According to sX-LDA, Ga2Se2S (No. 8) has a theoretical E_gap of 1.53 eV.
According to HSE06 hybrid DFT, In4GaP2Sb3 (R3m) (on the lattice of In4GaAs2Sb3) has a theoretical E_gap of 0.00 eV.
According to r²SCAN+rVV10, SnGe3Se3Te (Pm) has a theoretical E_gap of 0.74 eV.
At the HSE06 hybrid DFT level, AgCu2Ti (No. 119) shows a theoretical E_gap of 0.00 eV.
At the HSE06 hybrid DFT level, ZrNbSi2O7 (No. 5) (remark: doubtful: a missing or small moment may come from starting with too little spin, or none) shows a theoretical E_gap of 0.00 eV.
At the DFT-LDA level, LiGaGeSeS3 (P1) shows a theoretical E_gap of 2.44 eV.
According to rVV10, CdSnS3 (No. 148) (remark: doubtful: the gap is so narrow that the bands may be crossed or inverted) has a theoretical E_gap of 0.11 eV.
At the HSE06 hybrid DFT level, Mn3PdPt2Ni6 (No. 12) (remark: doubtful: the cell isn't fully relaxed) shows a theoretical E_gap of 0.00 eV.
At the r²SCAN+D3(BJ)-ATM level, Na2LiInBr2Cl4 (No. 1) shows a theoretical E_gap of 3.94 eV.
At the N12 level, InS (No. 58) (+0.5% biaxial strain parallel to (100)) shows a theoretical E_gap of 1.65 eV. As measured, unstrained InS (orthorhombic, Pnnm) has a band gap of 1.9 eV.
At the HSE06 hybrid DFT level, ZrPt8 (I4/mmm) shows a theoretical E_gap of 0.00 eV.
At the sX-LDA level, stannite Ag2ZnSnS4 shows a theoretical E_gap of 1.15 eV.
At the AM05 level, MgSe2 (No. 166) (+3.6% biaxial (0001) strain at constant perpendicular cell length) shows a theoretical E_gap of 0.00 eV.
According to DFT (PBEsol), CuNbO3 (No. 12) (+3% biaxial strain parallel to (100)) has a theoretical E_gap of 1.07 eV. Experimentally, unstrained CuNbO3 (monoclinic, C2/m) has a band gap of 2.0 eV.
According to HSE06 hybrid DFT, GeO2 (No. 46) has a theoretical E_gap of 5.66 eV. Measurements on GeO2 (rutile, P42/mnm) find a band gap of 4.68 eV.
According to r2SCAN meta-GGA, Sc2S3 (C2/m) (-1.5% uniaxial strain along [010]) has a theoretical E_gap of 1.41 eV. As measured, unstrained Sc2S3 (Fddd) has a band gap of 2.8 eV.